DFT results

With rev-vdW-DF2, we obtain for Co substituting for Mn (Co_Mn) in MnPS3 [C2/m, no. 12] (1/6 substitution) a net spin magnetisation per cell of 2 Bohr magnetons and a largest atomic spin magnetic moment of 4.136 Bohr magnetons.